* ZnInGaO4 (IGZO) [R3m], lanthanum dopant on an indium site (LaIn), ordered model, q = 0, defect density 1e20 cm⁻³, orientational average: PBEsol (partly with r2SCAN force constants) + T-matrix and Boltzmann transport (remark: the same calculation in r2SCAN missed its lab check; the real, disordered material conducts heat much less well; probably a little high, from the phonon mesh) reduction of the lattice thermal conductivity at 300 K 12 %, added thermal resistivity at 300 K 5.9 m K/kW
* α-quartz silicon(IV) oxide, palladium dopant on a silicon site (PdSi), μ_tot(q = 0) = 2 μB, μ_tot(q = -1) = 1 μB, q = -1 in a metastable atomic configuration: HSE06 + one-dimensional multiphonon theory (remark: the spin is unsure; a lower state was found; from an extrapolated curve; other routes probably dominate; such values missed their lab check badly, and real capture can be far faster) direct multiphonon capture cross-section at 300 K (hole capture at charge -1) 8.4e-21 cm², direct multiphonon capture cross-section at 150 K (hole capture at charge -1) 2.4e-21 cm², direct multiphonon capture cross-section at 450 K (hole capture at charge -1) 3.7e-20 cm², direct multiphonon capture coefficient at 300 K (hole capture at charge -1) 4.8e-14 cm³/s, activation energy of the capture cross-section near 300 K (hole capture at charge -1) 0.08 eV
* RuOF4* + Si* -> RuOF3* + SiF* on Ru (0001): RPBE//rev-vdW-DF2 activation barrier from the separately adsorbed reactants 0.41 eV
* As2Se3 [C2/m], Y on As's site, on the 4i site with 6 Se neighbours at a mean 2.68 Å: r2SCAN+rVV10 with HSE06 band edges (remark: the carriers may be the host's own; a further charge may be stable; this method missed its lab check) only stable charge 0.00 e
* wurtzite AlN [P63mc], Si on Al's site, charge -1, atom: Al with 4 N at 1.90 to 2.00 Å and 1 Si at 2.45 Å, 2.5 Å from the defect: HSE06 ΔSCF on r2SCAN geometries (remark: such values missed their lab check, which had only other elements) core-level Al 2p binding-energy shift (relative to the perfect crystal) -0.86 eV
* gas-phase dissociation ZrCl3(NMe2) → ZrCl2(NMe2) + Cl: r2SCAN-D4//ωB97X-D3(BJ) (remark: not checked against measurements) bond dissociation energy at 0 K 5.02 eV
* Rh (elemental rhodium) [Fm-3m], gallium-vacancy complex (GaRh–VRh), lowest-energy structure on the migration pathway: r2SCAN meta-GGA (remark: the same calculation in PBEsol missed its lab check) lowest principal value of the elastic dipole (positive if it expands the crystal) -8.2 eV, middle principal value of the elastic dipole (positive if it expands the crystal) -8.0 eV, highest principal value of the elastic dipole (positive if it expands the crystal) -7.8 eV
* GaN(0001) with an overlayer of Al2O3, O atom (bonded to 1 H at 0.97 Å and 2 Al at 1.85 to 2.05 Å; bonded to the added H; 3.9 Å into the amorphous Al2O3 from the interface at the N face (000-1) of GaN) at interstitial H (charge +1; 3.5 Å into the amorphous Al2O3 from the interface at the N face (000-1) of GaN) in a stack: PBEsol ΔSCF on HSE06 geometries (remark: atoms' shifts narrowly missed their lab check; one small model of the interface; the glass has partly ordered; includes a wider rearrangement of the stack) core-level O 1s binding-energy shift (relative to the mean line inside the amorphous Al2O3 without the defect) 1.20 eV, initial-state part of the O 1s shift (relative to the mean line inside the amorphous Al2O3 without the defect) 1.12 eV, final-state (screening) part of the O 1s shift (relative to the mean line inside the amorphous Al2O3 without the defect) 0.08 eV
* amorphous HfO2 with 6.7 OH per nm², reaction O-H* + HfCp(NMe2)3 → O-Hf(C5H5)(NMe2)2* + HNMe2 (HfCp(NMe2)3 = (cyclopentadienyl)tris(dimethylamido)hafnium) at a full inhibitor layer of methanesulfonic acid (bound by MeSO3H + OH* → CH3SO3* + H2O; 4.2 per nm²), less one molecule per cell,, 1.19 nm² cell: optB88-vdW//r2SCAN+rVV10 (remark: not checked against measurements; a spectator ligand has slipped on or left its metal; one patch of a glass that a learned potential made; the reference layer relaxed to a lower form) reaction energy (from the separated reactants to the adsorbed products) 0.27 eV
* β-Si3N4(0001) with 6.0 NH2 and 6.0 NH per nm², reaction N-BCl2* + NH3 → N-BCl(NH2)* + HCl (co-reactant's ligand exchange; following N-H* + BCl3 → N-BCl2* + HCl; the grafted B is bonded to one NH of the surface), 1.50 nm² cell: r2SCAN+rVV10 length of the new B-N bond in the product 1.40 Å
* isolated neutral P–Sb diatomic system, lowest state found, V(r)/(Z_1Z_2e²/4πε_0r): scalar-relativistic r2SCAN (remark: not checked against measurements) screening function (2.2 Å apart) -0.000696
* amorphous Al2O3 bearing 7.2 OH groups per square nanometer, surface Al atom (bonded to 5 O, and to N of the adsorbate; 1.8 Å below the adsorbate-free surface's top heavy atom) beside intact adsorbed HNEt2, surface coverage 0.90 nm⁻²: r2SCAN+rVV10 (remark: one small patch, and a learned potential made the glass; the surface is metastable, as it has a lower form) shortest bond length Al-O 1.83 Å, longest bond length Al-O 2.20 Å, bond length Al-N (to the adsorbate) 2.08 Å
* Ru2Al3 [I4/mmm], Cl trapped at a vacancy of Al, the lowest of the inequivalent Al sites: PBEsol on rescaled r2SCAN geometries (remark: not checked against measurements) log10 of the vacancies per host atom needed to trap half of the Cl (100 °C) -64.2, log10 of the vacancies per host atom needed to trap half of the Cl (400 °C) -35.9, log10 of the vacancies per host atom needed to trap half of the Cl (800 °C) -22.7
* Pca2_1 Hf0.5Zr0.5O2 (101) slab in vacuum (4 cation layers), polar axis along c, alternating Hf and Zr planes, clean surfaces: PBEsol on r2SCAN+rVV10 geometries (remark: not checked against measurements; includes the effect of the field from its faces' net charge) excess energy per surface area (mean of both faces, relative to the crystal) 1.706 J/m², energy relative to the bulk monoclinic (P21/c) phase 1035.0 meV per cation
* cleavage of the Si–N bond in the silicon nitride model cluster Si(NH2)3-N(SiH3)2 by aqueous OH⁻ in the presence of N(CH3)4⁺, 1 M pre-complexed etchant, +3 explicit H2O, associative route: ωB97M-V/SMD//B3LYP-D4 (remark: this method missed its lab check; ωB97M-V's Si-N barriers are far below those from measured etch rates) gas-phase electronic part of the Gibbs energy barrier at 25 °C -39.2 kJ/mol, continuum solvation part of the Gibbs energy barrier at 25 °C 15.1 kJ/mol, zero-point part of the Gibbs energy barrier at 25 °C 21.3 kJ/mol, thermal enthalpy part of the Gibbs energy barrier at 25 °C -5.3 kJ/mol, entropic (-TΔS) part of the Gibbs energy barrier at 25 °C 65.2 kJ/mol
* fluorine atom bound to the bare iridium(111) surface, coverage of 0.98 nm⁻²: RPBE (remark: the same calculation in r2SCAN+rVV10 missed its lab check) adsorption energy (negative if bound) -3.18 eV, adsorption energy (against half a free F2 molecule) -2.19 eV